DFT results

crystal & system & functional & remark & result \\
\hline
a-Ga-Zn-O (cation ratio Ga:Zn = 1:2) & Zn atom (bonded to 4 O; 3.87 Å from the defect) at an O vacancy (charge +2; the missing O was bonded to 1 Ga and 3 Zn; nearest metals Zn at 2.1 Å, Zn at 2.3 Å, Zn at 2.5 Å, Ga at 3.1 Å and Zn at 3.3 Å) & r²SCAN & such values missed their lab check; a learned potential made the glass; includes a lasting rearrangement of the glass & nuclear quadrupole coupling constant C_Q of ⁶⁷Zn 23.3 MHz; EFG tensor asymmetry 0.30 \\
amorphous Ga-Zn oxide (Ga:Zn = 1:5) & Zn atom (bonded to 4 O at 1.94 to 2.06 Å), defect-free, quenched sample 7 & r²SCAN & such values missed their lab check; a learned potential made the glass & nuclear quadrupole coupling constant C_Q of ⁶⁷Zn -15.0 MHz; EFG tensor asymmetry 0.75 \\
amorphous Ga-Zn oxide (Ga:Zn = 1:1) & Zn atom (bonded to 4 O at 1.92 to 2.08 Å), defect-free, quenched sample 4 & HSE06 on r2SCAN geometries & such values missed their lab check; a learned potential made the glass & nuclear quadrupole coupling constant C_Q of ⁶⁷Zn 23.4 MHz \\
a-In-Zn-O (cation ratio In:Zn = 1:2) & Zn atom (bonded to 4 O; 3.82 Å from the defect) at an O vacancy with one H 2.5 Å away (charge -1; as H on metal; the missing O was bonded to 1 In and 3 Zn; the metals nearest to the vacant site are In at 1.6 Å, Zn at 1.8 Å, Zn at 1.8 Å, Zn at 2.1 Å and In at 3.4 Å) & LAK on r2SCAN geometries & such values missed their lab check; a learned potential made the glass; it may ionize in a larger cell; metals trap two of the electrons, and in HSE06 such forms are almost never as stable as charge +1 & nuclear quadrupole coupling constant C_Q of ⁶⁷Zn -20.5 MHz \\
a-In-Zn-O (cation ratio In:Zn = 1:3) & Zn atom (bonded to 3 O; to 4 O without the defect; 1.78 Å from the defect) at an O vacancy (charge 0; the missing O was bonded to 1 In and 3 Zn; nearest metals Zn at 1.6 Å, Zn at 1.8 Å, Zn at 1.8 Å, In at 2.6 Å and Zn at 3.1 Å) & r²SCAN & such values missed their lab check; a learned potential made the glass & nuclear quadrupole coupling constant C_Q of ⁶⁷Zn 20.7 MHz; EFG tensor asymmetry 0.42 \\